Computed values

SrSbO2Cl (space group P21/m) by hybrid DFT (HSE06) → average distance between Cl and its 3 nearest neighbours 2.988 Å
LiTlBr<sub>2</sub>Cl<sub>2</sub> (space group Cm), 1/1 SL by rev-vdW-DF2 → average distance between Cl and its 3 nearest neighbours 2.627 Å, average distance between Br and its 3 nearest neighbours 2.793 Å